Computed values

[r2SCAN with HSE06 band edges] Ag6W3O8(TeO3)4 [C2/c], Ag vacancy, site 8f at 0.18 0.18 0.98 (remark: further charges may be stable): zero phonon line (electron capture at charge 0) = 3.00 eV, relaxation energy (electron capture at charge 0) = 0.73 eV, mean phonon energy (electron capture at charge 0) = 57 meV, classical barrier to nonradiative capture (electron capture at charge 0) = 1.76 eV, emission peak if radiative (electron capture at charge 0) = 2.27 eV, emission width at 300 K (electron capture at charge 0) = 0.54 eV